We ran r²SCAN on SrPd2Ge2 (space group I4/mmm) and found that its superconducting critical temperature Tc at μ* = 0.10 is 4.2 K and its superconducting critical temperature Tc at μ* = 0.16 is 2.4 K.
When Ba₂As₆O₁₁ (space group P1, No. 1) is calculated with r²SCAN (remark: signs depend on the cell's orientation), the electro-optic tensor element r23 is -3.59 pm/V, the electro-optic tensor element r22 is -3.06 pm/V, the electro-optic tensor element r42 is -2.51 pm/V, the electro-optic tensor element r12 is -2.39 pm/V, the electro-optic tensor element r32 is -2.39 pm/V and the electro-optic tensor element r43 is -2.31 pm/V.
When Sr₅Cu₂O₈ (space group I4/mmm, No. 139) is calculated with r²SCAN, the √⟨u_c²⟩ of Sr at 298 K is 0.092 Å, the u_rms,⊥c(Sr, 298 K) is 0.085 Å, the √⟨u_c²⟩ of Cu at 298 K is 0.073 Å, the u_rms,⊥c(Cu, 298 K) is 0.067 Å, the √⟨u_c²⟩ of O at 298 K is 0.091 Å and the u_rms,⊥c(O, 298 K) is 0.082 Å.
We ran r2SCAN with spin–orbit coupling on CB electrons in Sr₃ScIrO₆ (space group R3̄c, No. 167) and found that its highest power factor normalised by the relaxation time at 300 K is 11 ×10¹⁰ W/(m K² s), its highest power factor normalised by the relaxation time at 600 K is 18 ×10¹⁰ W/(m K² s) and its highest power factor normalised by the relaxation time at 900 K is 21 ×10¹⁰ W/(m K² s).